BaPtAgBi2 [P4/nmm] was studied in r2SCAN+rVV10, where its interband ε2 (0.5 eV) equals 42, its interband ε2 (0.75 eV) equals 36, its interband ε2 (1 eV) equals 23, its interband ε2 (1.25 eV) equals 18, its interband ε2 (1.5 eV) equals 17 and its interband ε2 (2 eV) equals 11. TaPd5Zn [P4/mmm] was studied in r²SCAN, where its mean Bader charge (Ta) equals 1.65 e, its mean Bader charge (Pd) equals -0.41 e and its mean Bader charge (Zn) equals 0.40 e. Within r²SCAN, SrPd4AlSn2 [R-3m] is found to have an electrons per atom (filled shells, Pd 4d) of 9.4, a band centre from the Fermi level (filled shells, Pd 4d) of -3.39 eV, an electrons per atom (filled shells, Al 3p) of 2.0, a band centre from the Fermi level (filled shells, Al 3p) of -4.27 eV, an electrons per atom (filled shells, Sn 5s) of 1.4 and a band centre from the Fermi level (filled shells, Sn 5s) of -7.79 eV. IrAgB [Fdd2] was studied in r²SCAN, where its interband ε2 (0.5 eV) equals 53, its interband ε2 (0.75 eV) equals 27, its interband ε2 (1 eV) equals 20, its interband ε2 (1.25 eV) equals 18, its interband ε2 (1.5 eV) equals 15 and its interband ε2 (2 eV) equals 19.